Calculated properties

DFT (r2SCAN) run on Hf5PtZn4 (P4/mmm), (101) surface, 9.7 Å film finished: theoretical band gap E_g = 0.00 eV
SG4 run on monoclinic Sc₆As₃PS₂ (C2/m), neutral S_As center (site 1 of 2), vs. pure elements, 36 atoms/cell (remark: doubtful: it includes the strain energy of another functional's geometry) finished: energy of formation = -1.04 eV
DFT-PBEsol run on monoclinic CaZnP (C2/m) finished: V/N = 20.5 Å³/atom
DFT-PBEsol run on LiCe2O3H (Immm), (100) surface, 6.9 Å film finished: slab thickness d between the centres of the outermost atoms = 6.021 angstrom, min. internuclear distance = 1.717 angstrom
EV93 run on orthorhombic Mg₃VO₄ (Cmmm) finished: theoretical max. energy gap near E_F = 1.484 eV, theoretical energy of the lowest unoccupied state relative to the highest occupied state = 1.484 eV
rev-vdW-DF2 run on HfZrWTiTe8 (C2) finished: E_f = -0.55 eV atom⁻¹
HISS run on orthorhombic LaI₃ (Cmcm) finished: theoretical smallest valence-to-conduction band gap at the same k-point = 3.208 eV
hybrid DFT (HSE06) run on orthorhombic Ba₂SrPd₄Bi₃ (C222), Cd_Bi center (5-fold site), substitution level 1/9 finished: substitution energy = 0.61 eV